First-principles data

Y8Zn2In (space group C2/m, no. 12) was studied in PET-MAD-S 1.6 (machine-learned potential), where its formation energy from the elements equals -0.25 eV/atom.